At the r²SCAN level, a neutral Mg vacancy in B2 MgSc (space group Pm-3m) (32-atom cell) shows a density of states within about 0.4 eV of the Fermi level of 1.076 states/eV per atom.

At the r²SCAN+rVV10 level, Ta_W in NbWSe₂Te₂ (space group No. 187) (1/4 substitution) (remark: doubtful) shows a density of states within about 0.4 eV of the Fermi level of 0.497 states/eV per atom.

At the GGA-PBEsol level, v_Si⁰ (next to 2 Ge, 3 Si and 5 W) in W₂GeSi₃ (space group No. 65) (24-site supercell) shows a density of states within about 0.4 eV of the Fermi level of 0.331 states/eV per atom.

According to RPBE, Ge_Si⁰ (next to 1 C) in Si₃CGe₂ (space group No. 156) (24-site supercell) has a density of states within about 0.4 eV of the Fermi level of 0.131 states/eV per atom.

At the PBE+D3(BJ) level, TaWSSe₃ (space group No. 156) (remark: doubtful) shows a density of states within about 0.4 eV of the Fermi level of 0.378 states/eV per atom.

According to GGA-PBE, VAlBi (space group No. 151) has a density of states within about 0.4 eV of the Fermi level of 0.630 states/eV per atom, a spin polarisation near the Fermi level of 12.25 % and a largest spin moment on one atom of 0.748 μB.

At the GGA-PBE level, Zr_Hf⁰ in HfZrCN (space group No. 160) (28-atom simulation cell, +2% equibiaxial strain parallel to (0001)) shows a density of states within about 0.4 eV of the Fermi level of 0.255 states/eV per atom.

According to DFT-LDA, Ni₂AgSn (space group No. 225) has a density of states within about 0.4 eV of the Fermi level of 0.598 states/eV per atom.

At the GGA-PBEsol level, Ti_Al⁰ (next to 7 Al and 5 Ti) in TiAl₃ (space group No. 12) (24-site supercell) shows a density of states within about 0.4 eV of the Fermi level of 0.678 states/eV per atom.

At the DFT-LDA level, Nb_Ta in Ta₂Si (space group No. 72) (25% Nb-doped, under -1% (100) epitaxial strain) shows a density of states within about 0.4 eV of the Fermi level of 0.615 states/eV per atom.

According to GGA-PBE, P_Co⁰ in skutterudite CoP₃ (32-site supercell) (remark: doubtful) has a density of states within about 0.4 eV of the Fermi level of 0.233 states/eV per atom.

At the WC level, PdNiGeSi (space group No. 31) shows a density of states within about 0.4 eV of the Fermi level of 0.298 states/eV per atom.

At the PBE+D3(BJ) level, Hf₂SSe₂Te (space group No. 156) (remark: doubtful) shows a density of states within about 0.4 eV of the Fermi level of 0.191 states/eV per atom.

At the SCAN level, SnGeSi (space group No. 156) shows a density of states within about 0.4 eV of the Fermi level of 0.067 states/eV per atom.

According to GGA-PBEsol, Sr₂TiRuO₆ (space group No. 123) has a density of states within about 0.4 eV of the Fermi level of 0.356 states/eV per atom, a spin polarisation near the Fermi level of -1.33 % and a largest spin moment on one atom of 0.098 μB.

At the GFN1-xTB (tight binding) level, Si₇C (space group No. 12) shows a density of states within about 0.4 eV of the Fermi level of 0.119 states/eV per atom.

At the AM05 level, ReMoO6 (space group P4mm) shows a density of states within about 0.4 eV of the Fermi level of 0.166 states/eV per atom.

At the DFT-LDA level, v_B⁰ in ScBC (space group No. 194) (24-site supercell) shows a density of states within about 0.4 eV of the Fermi level of 0.232 states/eV per atom.

At the r²SCAN level, WTi₃O₈ (space group No. 65) (remark: doubtful) shows a density of states within about 0.4 eV of the Fermi level of 0.377 states/eV per atom and a spin polarisation near the Fermi level of 62.01 %.

At the GFN1-xTB (tight binding) level, v_Se⁰ (site 1 of 4) in NbW₃Se₈ (space group No. 25) (24-site supercell) shows a density of states within about 0.4 eV of the Fermi level of 0.192 states/eV per atom.

At the r²SCAN level, ThCoPb (space group No. 189) shows a density of states within about 0.4 eV of the Fermi level of 0.455 states/eV per atom.

At the GGA-PBEsol level, Nb substituting for Ta in TaMo (space group Pm-3m) (1 in 16) shows a density of states within about 0.4 eV of the Fermi level of 0.677 states/eV per atom.

According to revPBE, BiSb₃Te₆ (space group No. 8) has a density of states within about 0.4 eV of the Fermi level of 0.091 states/eV per atom.

At the GGA-PBEsol level, Al_Si⁰ in SiAl₇ (space group No. 123) (32-site supercell) shows a density of states within about 0.4 eV of the Fermi level of 0.369 states/eV per atom.